Computed values

[RPBE on r2SCAN geometries] ruthenium monoaluminide (RuAl) (space group #221), substitutional Ni on the Al sublattice at an anti-phase boundary on (112), with a shift of 1/2[11-1], after sliding sideways from the ideal structure (remark: not checked against measurements): segregation energy (on the site nearest the fault plane, negative if bound) = -0.686 eV